| Crystal | Symmetry | Case | Method | Remark | Result |
|---|---|---|---|---|---|
| PbS2Sn | Amm2 | (010) surface plane, film thickness 8.2 Å | HSE06@PBE | doubtful | computed E_g (direct) 1.834 eV |
| CoGeNiSi | Pmn21 | - | DFT-PBE | - | DOS near E_F (about ±0.2 eV) 0.358 states/eV per atom |
| Al2AsP | Cm | - | DFT-PBE | - | unit-cell edge length a 13.17 Å; lattice parameter b 3.971 Å; lattice parameter c 6.879 Å |
| C2NbW | P4/mmm | (110) surface plane, film thickness 8.8 Å | optB86b-vdW | - | DOS near E_F (about ±0.2 eV) 0.538 states/eV per atom |